DFT results

With HSE06 with spin-orbit coupling, we obtain for Bi15SbO24 (P1, #1) a HSE06+SOC band gap indirectness (E_dir − Eg) of 0.00 eV.
With HSE06 with spin-orbit coupling, we obtain for Ti4Zr4Pb7CaO24 (Fmm2, #42) a HSE06+SOC band gap indirectness (E_dir − Eg) of 0.18 eV.